Computed values

compound & space group & system & functional & result & measured \\
\hline
TaRuCoGa & F4̄3m & biaxially strained by -1% in the (111) plane & DFT (PBEsol) & lattice constant a 6.003 Å; density 12.61 g/cm³; mean distance to the nearest neighbour 2.586 Å; shortest distance from Co to its first shell of neighbours 2.583 Å; longest distance from Co to its first shell of neighbours 2.648 Å; strain normal to the (111) plane 0.879 % & - \\
Lu₂Br₅ & P2₁/m & uniaxial [010] strain of -3% & r²SCAN+D3(BJ) & lattice constant a 8.017 Å; lattice constant b 3.692 Å; lattice constant c 13.18 Å; density 6.383 g/cm³; mean distance to the nearest neighbour 2.784 Å; shortest distance from Lu to its first shell of neighbours 2.741 Å & - \\
Ca2RhZnO6 & C2/m & - & DFT (r2SCAN) & lattice constant a 9.412 Å; lattice constant b 5.443 Å; lattice constant c 5.517 Å; density 4.942 g/cm³; mean distance to the nearest neighbour 2.015 Å; β of the conventional cell 125.0 ° & - \\
La₂Ni₃ZnSb₄ & P4̄m2 & uniaxial [110] strain of +0.5% & DFT (PBEsol) & lattice constant a 4.521 Å; lattice constant c 9.973 Å; density 8.197 g/cm³; mean distance to the nearest neighbour 2.695 Å; shortest distance from Sb to its first shell of neighbours 2.478 Å; longest distance from Sb to its first shell of neighbours 2.631 Å & - \\
Ca₂Nb₂O₇ & C2/m & biaxially strained by -1% in the (001) plane & DFT (r2SCAN) & lattice constant a 6.732 Å; lattice constant b 9.568 Å; lattice constant c 5.541 Å; density 3.579 g/cm³; mean distance to the nearest neighbour 1.936 Å; shortest distance from O to its first shell of neighbours 1.832 Å & unstrained Ca2Nb2O7 (phase not stated): density 4.39 g/cm³ \\
Zr₂Fe₈SiGe₃ & Amm2 & spin-polarized, FM & DFT (r2SCAN) & lattice constant a 3.884 Å; lattice constant b 10.01 Å; lattice constant c 10.06 Å; density 7.432 g/cm³; mean distance to the nearest neighbour 2.473 Å & - \\
Nd₂FeCoO₆ & P4/mmm & 15 GPa & DFT (PBEsol) & lattice constant a 3.680 Å; lattice constant c 7.294 Å; density 8.393 g/cm³; mean distance to the nearest neighbour 1.975 Å; shortest distance from Fe to its first shell of neighbours 1.833 Å; longest distance from Fe to its first shell of neighbours 1.840 Å & - \\
Ta2TiSi3C6 & P3m1 & +2% biaxial strain in the (11-20) plane & DFT (r2SCAN) & lattice constant a 3.249 Å; lattice constant c 16.55 Å; density 6.310 g/cm³; mean distance to the nearest neighbour 1.970 Å; shortest distance from Ti to its first shell of neighbours 2.002 Å; longest distance from Ti to its first shell of neighbours 2.166 Å & - \\
MnGaAl₃ & Imma & - & DFT (PBEsol) & lattice constant a 4.885 Å; lattice constant b 9.639 Å; lattice constant c 6.441 Å; density 4.503 g/cm³; mean distance to the nearest neighbour 2.438 Å; shortest distance from Al to its first shell of neighbours 2.429 Å & - \\
ZrAu₂Al & P6₃/mmc & biaxially strained by -1.6% in the (0001) plane & DFT (r2SCAN) & lattice constant a 4.351 Å; lattice constant c 8.888 Å; density 11.67 g/cm³; mean distance to the nearest neighbour 2.699 Å; shortest distance from Zr to its first shell of neighbours 2.885 Å; longest distance from Zr to its first shell of neighbours 3.026 Å & - \\
AgTeS₂ & Pmn2₁ & - & DFT (r2SCAN) & lattice constant a 3.652 Å; lattice constant b 7.483 Å; lattice constant c 7.298 Å; density 4.989 g/cm³; mean distance to the nearest neighbour 2.371 Å; shortest distance from Te to its first shell of neighbours 2.316 Å & - \\
In₄GaSb₂As₃ & Cm & biaxially strained by +0.5% in the (100) plane & DFT (r2SCAN) & lattice constant a 22.70 Å; lattice constant b 4.409 Å; lattice constant c 6.238 Å; density 5.513 g/cm³; mean distance to the nearest neighbour 2.617 Å; shortest distance from Sb to its first shell of neighbours 2.662 Å & - \\
PtNi & Pmmn & uniaxial [001] strain of +2% & DFT (PBEsol) & lattice constant a 2.667 Å; lattice constant b 3.636 Å; lattice constant c 5.355 Å; density 16.23 g/cm³; mean distance to the nearest neighbour 2.538 Å; shortest distance from Pt to its first shell of neighbours 2.538 Å & - \\
hexagonal PdTe & - & - & DFT (PBEsol) & lattice constant a 4.160 Å; lattice constant c 5.611 Å; density 9.244 g/cm³; mean distance to the nearest neighbour 2.781 Å & a = 4.13, c = 5.66 Å (NiAs type, composition may deviate from nominal), density 9.18 g/cm³ (kotulskite, nickeline type) \\
ScAg₂O₄ & I4₁/a & biaxially strained by +1% in the (001) plane & DFT (r2SCAN) & lattice constant a 5.801 Å; lattice constant c 9.730 Å; density 6.585 g/cm³; mean distance to the nearest neighbour 2.098 Å; shortest distance from O to its first shell of neighbours 2.075 Å; longest distance from O to its first shell of neighbours 2.325 Å & - \\
Nb₂Ru & P3̄m1 & - & DFT (r2SCAN) & lattice constant a 4.526 Å; lattice constant c 5.533 Å; density 9.708 g/cm³; mean distance to the nearest neighbour 2.750 Å & - \\
NaLi2AcSb2 & P-3m1 & - & DFT (PBEsol) & lattice constant a 4.755 Å; lattice constant c 7.714 Å; density 5.578 g/cm³; mean distance to the nearest neighbour 2.952 Å & - \\
Fe3Co2Pt6Ni & Amm2 & at 3 GPa & DFT (PBEsol) & lattice constant a 2.668 Å; lattice constant b 5.348 Å; lattice constant c 21.88 Å; density 16.11 g/cm³; mean distance to the nearest neighbour 2.613 Å; shortest distance from Ni to its first shell of neighbours 2.617 Å & - \\
Ba₂Sc₂O₅ & P4/mmm & - & hybrid DFT (HSE06) & lattice constant a 4.139 Å; lattice constant c 8.232 Å; density 5.234 g/cm³; mean distance to the nearest neighbour 2.219 Å; shortest distance from O to its first shell of neighbours 1.968 Å; longest distance from O to its first shell of neighbours 2.097 Å & - \\
La₆TiNbBi₁₀ & P3̄1m & biaxially strained by -1% in the (0001) plane & DFT (r2SCAN) & lattice constant a 9.737 Å; lattice constant c 6.533 Å; density 9.485 g/cm³; mean distance to the nearest neighbour 3.131 Å; shortest distance from Bi to its first shell of neighbours 2.948 Å; longest distance from Bi to its first shell of neighbours 3.549 Å & - \\
Na3CrO4 & I-42m & - & DFT (r2SCAN) & lattice constant a 5.043 Å; lattice constant c 9.168 Å; density 2.635 g/cm³; mean distance to the nearest neighbour 1.930 Å & - \\
Pb₄STe₃ & R3̄m & biaxially strained by -3% in the (0001) plane & DFT (r2SCAN) & lattice constant a 4.387 Å; lattice constant c 91.26 Å; density 8.147 g/cm³; mean distance to the nearest neighbour 3.153 Å; shortest distance from Te to its first shell of neighbours 3.218 Å; longest distance from Te to its first shell of neighbours 3.228 Å & - \\
Pb₇STe₆ & R3̄m & 4 GPa & DFT (r2SCAN) & lattice constant a 4.452 Å; lattice constant c 76.13 Å; density 8.572 g/cm³; mean distance to the nearest neighbour 3.131 Å; shortest distance from Pb to its first shell of neighbours 2.972 Å; longest distance from Pb to its first shell of neighbours 3.182 Å & - \\
Sr4Li3AgTe4F4 & I-42m & - & DFT (r2SCAN) & lattice constant a 6.120 Å; lattice constant c 19.03 Å; density 4.966 g/cm³; mean distance to the nearest neighbour 2.642 Å; shortest distance from Li to its first shell of neighbours 2.753 Å; longest distance from Li to its first shell of neighbours 3.060 Å & - \\